crystal, space group, case, method, ionization potential [eV]
Sn4(C2O4)(PO4)2 (010), No. 14, "top layer O (out of CO), then Sn, O (out of SnO), O, P, O, Sn (out of SnO), C (out of CO), 4 O, CO, Sn, SnO, O, O, P, P, O, O, SnO, Sn, CO and 4 O, from the bulk band edges", r2SCAN meta-GGA, 6.17
Cu2InGaSe4, I-4, "(110) surface, ending in Se over CuGa, from the bulk band edges", r2SCAN meta-GGA, 5.09
Ca2NiRuO6 (31-1), No. 12, "top layer half a layer of O, then half a layer of O and O, from the bulk band edges", HSE06 hybrid DFT, 6.93
SrIr2P2 (10-11), No. 154, "top layer half a layer of SrIr, then P, from the bulk band edges", r2SCAN meta-GGA, 3.74